Calculated properties

Q: What does r2SCAN meta-GGA give for tetragonal Sn1 Te4 Zn2 in #111?
A: The highest phonon frequency at q = 0 for the cell used in the calculation is 194.9 cm⁻¹.

Task: estimate the r2SCAN meta-GGA result for triclinic In1 P1 S1 Te3 in #1.
Answer: highest phonon frequency at q = 0 for the cell used in the calculation 516.0 cm⁻¹

Q: What does DFT (PBEsol) give for Al3InN4 in P-43m?
A: The highest phonon frequency at q = 0 for the cell used in the calculation is 674.5 cm⁻¹ and the excess enthalpy over a mechanical mixture of F-43m AlN and F-43m InN is 48.87 meV/atom.

Q: What does r²SCAN+D3(BJ) give for triclinic Al4 H4 S3 Se1 in #1?
A: The highest phonon frequency at q = 0 for the cell used in the calculation is 4367 cm⁻¹.

Q: What does MACE-MPA-0+D3(BJ) (machine-learned potential) give for monoclinic Al1 Ga1 In2 P4 in #8?
A: The highest phonon frequency at q = 0 for the cell used in the calculation is 415.7 cm⁻¹.

Q: What does DFT-LDA give for monoclinic Pb2 S2 Se1 Sn2 Te1 in #8?
A: The highest phonon frequency at q = 0 for the cell used in the calculation is 189.4 cm⁻¹.

Q: What does PET-OMat-S (machine-learned potential) give for orthorhombic Ba1 Cd2 Ge2 in #69?
A: The highest phonon frequency at q = 0 for the cell used in the calculation is 198.0 cm⁻¹.

Q: What does BEEF-vdW give for Pb3SnSe2S2 in C2/m?
A: The highest phonon frequency at q = 0 for the cell used in the calculation is 187.2 cm⁻¹ and the excess enthalpy over a mechanical mixture of C2/m Pb3SnS4 and C2/m Pb3SnSe4 is 7.835 meV/atom.

Task: estimate the CAM-B3LYP result for monoclinic Bi1 La1 Rb2 S1 Te3 in #6.
Answer: highest phonon frequency at q = 0 for the cell used in the calculation 220.3 cm⁻¹ and excess enthalpy over a mechanical mixture of P2/m Rb2LaBiTe4 and P2/m Rb2LaBiS4 -2.123 meV/atom

Q: What does DFT (PBEsol) give for VFe3O6 in R3 (remark: not the ground state; doubtful: the result may have an error that comes from the set-up or the analysis)?
A: The highest phonon frequency at q = 0 for the cell used in the calculation is 608.4 cm⁻¹.

Task: estimate the MACE-MPA-0 (machine-learned potential) result for orthorhombic Co2 La1 Y1 in #38.
Answer: highest phonon frequency at q = 0 for the cell used in the calculation 284.2 cm⁻¹ and excess enthalpy over a mechanical mixture of P63/mmc LaCo and P63/mmc YCo 15.37 meV/atom

Task: estimate the r2SCAN meta-GGA result for HfTi2Ru3Al6 in Imm2.
Answer: highest phonon frequency at q = 0 for the cell used in the calculation 401.8 cm⁻¹ and excess enthalpy over a mechanical mixture of F-43m TiRuAl2 and F-43m HfRuAl2 1.121 meV/atom